When SnSSe (space group Pbcm, orthorhombic) is calculated with LDA, the energy relative to the Ima2 ordering with 71% unlike pairs is -4.227 meV atom⁻¹.